Calculations on MgSc2O4 (Cmce) with optB88-vdW yield an average electron effective mass of 1.18 mₑ.
Calculations on YFI2 (P6_3/mmc, hexagonal) with LDA yield an average electron effective mass of 0.71 mₑ.